First-principles data

GaRh$_{3}$(1 1 1) surface [Pm$\bar{3}$m], thickness t = 10.9 Å | PBEsol | density of states within about 0.2 eV of the Fermi level 1.363 states/eV per atom
Au$_{5}$In$_{2}$(1 0 0) surface [C2/c], thickness t = 13.1 Å | r2SCAN (remark: doubtful) | density of states within about 0.2 eV of the Fermi level 0.321 states/eV per atom
AgPt$_{2}$Sc$_{4}$(0001) surface [R$\bar{3}$m], thickness t = 7.4 Å | PBEsol | density of states within about 0.2 eV of the Fermi level 0.659 states/eV per atom
MoNi$_{3}$Pt$_{3}$(0001) surface [P6$_{3}$/m], thickness t = 6.4 Å | PBEsol | density of states within about 0.2 eV of the Fermi level 1.002 states/eV per atom